Computed values

When Li<sub>7</sub>N<sub>2</sub>H in No. 166 is calculated with r2SCAN + SOC, the hole-band spin splitting is 0.00 meV, the spin-splitting parameter α of the valence band is 0.00 eV Å, the conduction band spin-splitting energy is 0.00 meV and the k-linear conduction-band spin-splitting coefficient is 0.00 eV Å.
We ran r2SCAN+rVV10 on GdPtBi in No. 216 and found that its single-crystal elastic constant C11 is 163 GPa, its single-crystal elastic constant C12 is 67.4 GPa and its single-crystal elastic constant C44 is 44.2 GPa.
When Rb2Te2 in P-62m is calculated with DFT-HSE06, the calculated bandgap energy is 1.20 eV.
We ran DFT-r2SCAN on Sc<sub>3</sub>HfIn in No. 11 and found that its Fermi-level DOS projected onto Sc 3d orbitals (per eV per Sc atom) is 0.82, its Fermi-level DOS projected onto Hf 5d orbitals (per eV per Hf atom) is 0.87, its Fermi-level DOS projected onto In 5s orbitals (per eV per In atom) is 0.013 and its Fermi-level DOS projected onto In 5p orbitals (per eV per In atom) is 0.24.
We ran DFT-r2SCAN on LuCu<sub>3</sub>Al<sub>2</sub> in No. 65 and found that its mean imaginary part of the interband dielectric function from 800 to 2500 nm is 27.
When Sr2Cu3ZnSn4 in P-4m2 is calculated with DFT-r2SCAN, the width of the hyperbolic region is 0.00 eV and the mean imaginary part of the interband dielectric function from 800 to 2500 nm is 22.
We ran DFT-r2SCAN on CuGaTiSe<sub>3</sub> in No. 63 and found that its real part of the dielectric constant at a wavelength of 633 nm is 7.0 and its optical dielectric constant (imaginary part, 633 nm) is 14.
We ran DFT-r2SCAN on YAg<sub>2</sub>Ga<sub>2</sub> in No. 129 and found that its lightness in the CIE L*a*b* color space is 79, its CIELAB a* is 3, its CIELAB b* is 7 and its C* (CIELAB color) is 8.